- the reaction Ir(CH2CHCH2)(CO)3* → Ir(CH2CHCH)(CO)3* + H* on Ir(111) precovered with 7.4 O per nm², 1.61 nm² cell: harmonic transition-state theory on RPBE//rev-vdW-DF2 (remark: a ligand is bound by another atom than usual; an adsorbed state may be short-lived; the barrier may be far too high, as the path may not begin at the reactant's lowest pose; may be too fast, as any rise to the separated fragments isn't counted) log10 of the rate constant of the forward reaction in s⁻¹ at 200 °C -2.1, log10 of the rate constant of the forward reaction in s⁻¹ at 300 °C 0.6, log10 of the rate constant of the forward reaction in s⁻¹ at 400 °C 2.5
- elementary reaction cyclo[CH2CH2CH2CH2CH2CH]_ads → cyclo[CH2CH2CH2CH2CHCH]_ads + H_ads over Mo/Si-terminated tetragonal-phase MoSi2(110): harmonic transition-state theory on r2SCAN+rVV10//rev-vdW-DF2 (remark: the same calculation in rev-vdW-DF2 missed its lab check on barriers; the barrier may be too low, as DFT didn't follow the whole path) log10 of the rate constant of the forward reaction in s⁻¹ at 200 °C 6.4, log10 of the rate constant of the forward reaction in s⁻¹ at 300 °C 7.7, log10 of the rate constant of the forward reaction in s⁻¹ at 400 °C 8.5, log10 of the reverse rate constant in s⁻¹ at 300 °C, per site at unit coverages 4.2
- reaction Rh(acac)(cod)* → Rh(cod)* + acac* on Rh(211) precovered with 11.2 B per nm², 1.78 nm² cell, acac: acetylacetonate, cod: 1,5-cyclooctadiene: harmonic transition-state theory on r2SCAN+rVV10//rev-vdW-DF2 (remark: the same calculation in rev-vdW-DF2 missed its lab check on clean surfaces' barriers; the surface itself rearranges; the slab's lower magnetic state isn't used; may be too fast, as any rise to the separated fragments isn't counted) log10 of the rate constant of the forward reaction in s⁻¹ at 200 °C 8.1, log10 of the rate constant of the forward reaction in s⁻¹ at 300 °C 9.0, log10 of the rate constant of the forward reaction in s⁻¹ at 400 °C 9.6
- dissociation of adsorbed Si2H6 into adsorbed SiH3SiH2 and H on the Cl-covered, Si-terminated NiSi2(111) surface (9.5 Cl nm⁻²), supercell area of 1.15 nm²: harmonic transition-state theory on r2SCAN+rVV10//rev-vdW-DF2 (remark: the same calculation in rev-vdW-DF2 missed its lab check on clean surfaces' barriers; the surface itself rearranges; the layer rearranges into a higher form than its reference, and a lower one may exist) log10 of the rate constant of the forward reaction in s⁻¹ at 200 °C -5.4, log10 of the rate constant of the forward reaction in s⁻¹ at 300 °C -2.4, log10 of the rate constant of the forward reaction in s⁻¹ at 400 °C -0.4, log10 of the reverse rate constant in s⁻¹ at 300 °C, per site at unit coverages 4.8, log10 of the unblocked reaction probability per gas-surface encounter at 300 °C (no blocking by the layer) -15.3
- Ru(CH2CHCH2)2(ads) → Ru(CH2CHCH2)(CH2CHCH)(ads) + H(ads) on the Ru(0001) surface: harmonic transition-state theory on r2SCAN+rVV10//rev-vdW-DF2 (remark: the same calculation in rev-vdW-DF2 missed its lab check on barriers) log10 of the rate constant of the forward reaction in s⁻¹ at 200 °C 11.6, log10 of the rate constant of the forward reaction in s⁻¹ at 300 °C 11.8, log10 of the rate constant of the forward reaction in s⁻¹ at 400 °C 11.9, log10 of the reverse rate constant in s⁻¹ at 300 °C, per site at unit coverages 5.8
- the reaction HCOOH* → HCOO* + H* on Mo(110) precovered with 10.7 CO per nm², 1.12 nm² cell: harmonic transition-state theory on optB88-vdW//rev-vdW-DF2 (remark: the same calculation in rev-vdW-DF2 missed its lab check on clean surfaces' barriers) log10 of the rate constant of the forward reaction in s⁻¹ at 200 °C 6.4, log10 of the rate constant of the forward reaction in s⁻¹ at 300 °C 7.6, log10 of the rate constant of the forward reaction in s⁻¹ at 400 °C 8.5, log10 of the reverse rate constant in s⁻¹ at 300 °C, per site at unit coverages -0.9
- reaction SiN(CH3)2* → N(CH3)2* + Si* on Ni/Si-terminated NiSi(010) (axes b < a < c): harmonic transition-state theory on RPBE//rev-vdW-DF2 log10 of the rate constant of the forward reaction in s⁻¹ at 200 °C 12.1, log10 of the rate constant of the forward reaction in s⁻¹ at 300 °C 12.4, log10 of the rate constant of the forward reaction in s⁻¹ at 400 °C 12.5, log10 of the reverse rate constant in s⁻¹ at 300 °C, per site at unit coverages 12.8
- cyclo[CH(SiH2)CHCHCHCH]* decomposition to (Cp)* and SiH2* over Si-terminated HfSi(210) (indexed with b < c < a): harmonic transition-state theory on r2SCAN+rVV10//rev-vdW-DF2 (remark: the same calculation in rev-vdW-DF2 missed its lab check on barriers) log10 of the rate constant of the forward reaction in s⁻¹ at 200 °C 9.5, log10 of the rate constant of the forward reaction in s⁻¹ at 300 °C 10.3, log10 of the rate constant of the forward reaction in s⁻¹ at 400 °C 10.9, log10 of the reverse rate constant in s⁻¹ at 300 °C, per site at unit coverages 3.5